Calculated properties

We ran r2SCAN meta-GGA on Cu self-diffusion along the Σ9 (111)/(-1-15)[1-10] asymmetric tilt grain boundary in fcc Cu (remark: this method missed its lab check) and found that its V_Cu migration barrier along [1-10] is 0.29 eV, its V_Cu migration barrier along [11-2] is 0.71 eV and its Cu self-interstitial E_m ∥ [1-10] is 0.21 eV.